DFT results

NbNiSi [Imma] by BEEF-vdW → DOS within ~0.4 eV of EF 0.665 states/eV per atom
BaIr [P63/mmc] by optB88-vdW → DOS within ~0.4 eV of EF 1.127 states/eV per atom
tetragonal Nb3TiC2N2(100) surface [No. 139], film 8.8 angstroms in thickness by PET-OMat-S (machine-learned potential) → specific surface energy 0.99 J/m^2
cubic Zn4MnZr [No. 216] by DFT-r2SCAN → calculated band-gap energy 0.00 eV
tetragonal NbNaK2O4(100) surface [No. 82], film 11.4 angstroms in thickness by DFT-r2SCAN (remark: doubtful: it includes the strain energy of another functional's geometry) → specific surface energy 0.41 J/m^2
tetragonal Ir2Ti2Mg(101) surface [No. 127], film 10.9 angstroms in thickness by DFT-PBEsol → DOS within ~0.2 eV of EF 0.759 states/eV per atom
2H β-gallium selenide, tantalum at the selenium position, substituted fraction x = 1/16 by DFT (LDA) (remark: doubtful: it includes the strain energy of another functional's geometry) → substitutional energy 4.76 eV
tetragonal SnInNi6 [No. 123], neutral indium vacancy, 32-atom simulation cell by DFT (LDA) (remark: doubtful) → net spin magnetization integrated over the cell 4.707 μB
monoclinic AlGaNSb [No. 9] by DFT-PBEsol → average volume per atom 17.8 Å³ per atom
cubic GaCuHfSc(110) surface [No. 216], film 6.9 angstroms in thickness by DFT-HSE06 → net magnetic moment μ 0.24 μB/atom
monoclinic WTa4Te10 [No. 8] by optB86b-vdW → DOS within ~0.4 eV of EF 0.618 states/eV per atom
cubic barium hexafluorosilicate [No. 225] by DFT-r2SCAN → formation energy from the elements -3.76 eV atom⁻¹ [experiment: BaSiF6 (R-3m): formation enthalpy = -2894 kJ/mol (298 K)]